Computed values

Formula & Space group & Case & Theory & Remark & RPBE dissociative adsorption energy of O$_{2}$ (adjacent fragments) [eV] \\
\hline
Ag$_{3}$Pd$_{4}$ & #71 & (017) slab & RPBE & on (017), next to Ag and Pd & -1.04 \\